r2SCAN+rVV10 run on tetragonal P42/nmc phase of ZrO2 with Sr on 3.12% of the cation sublattice, 1.56% of O sites vacant for charge compensation and a further 1.56% vacant without compensation, stress-free, Zr31SrO62 SQS supercell, one configuration finished: effective coordination number of Sr = 6.9, mean bond length of Sr = 2.450 Å, effective coordination number of Zr = 6.5, mean bond length of Zr = 2.151 Å, effective coordination number of O = 3.3, mean bond length of O = 2.154 Å
r2SCAN+rVV10 run on Sr-substituted Pbca HfO2 (3.12% of cation sites) carrying both compensating (1.56%) and uncompensated (3.12%) vacancies on the O sublattice, stress-free, Hf31SrO61 SQS supercell, one configuration finished: effective coordination number of Sr = 6.3, mean bond length of Sr = 2.449 Å, effective coordination number of Hf = 6.5, mean bond length of Hf = 2.126 Å, effective coordination number of O = 3.4, mean bond length of O = 2.127 Å